aluminum cluster (n = 4) on a monolayer MoSe2 support, unreacted with the surface by r2SCAN+rVV10 (remark: this method missed its lab check) → energy of the heaped or upright form relative to the flat-lying form 0.63 eV
Mg_4 adsorbed on a 2D h-BN monolayer, unreacted with the surface by rev-vdW-DF2 (remark: the same calculation in r2SCAN+rVV10 missed its lab check; a larger cell may hold a lower, longer shape) → energy of the heaped or upright form relative to the flat-lying form -0.37 eV
cluster of 4 W atoms on α-cristobalite SiO2(101) terminated by 2.4 OSi(CH3)3 and 2.4 OH groups per square nanometer, unreacted with the surface by PBEsol (remark: the same calculation in r2SCAN+rVV10 missed its lab check; may include a change of the surface itself; an atom lies within the surface; rests on an intact structure that is metastable against reacting with the surface; the flat form isn't level) → energy of the heaped or upright form relative to the flat-lying form -0.34 eV
Re_4 on bare wz-ZnO(10-10), unreacted with the surface by r2SCAN+rVV10 (remark: this method missed its lab check; rests on an intact structure that is metastable against reacting with the surface) → energy of the heaped or upright form relative to the flat-lying form 0.73 eV
Pd cluster of 3 atoms on β-Si3N4(10-10) carrying 4.5 NH2/nm² and 4.5 NH/nm², unreacted with the surface by rev-vdW-DF2 (remark: the same calculation in r2SCAN+rVV10 missed its lab check; may include a change of the surface itself; the flat form isn't level) → energy of the heaped or upright form relative to the flat-lying form -0.21 eV